Simulation summary

clean (110) surface of tungsten, O atom (bonded to 3 W of the surface; one of 4 alike) of reacted RuO4 (split into Ru (on W) and 4 × O (on W)), coverage 0.88 × 10¹⁴ cm⁻²; r2SCAN+rVV10 (remark: other products may be lower); shortest bond length O-W (to the surface) 2.01 Å; longest bond length O-W (to the surface) 2.09 Å; height above the adsorbate-free surface's top heavy atom 1.2 Å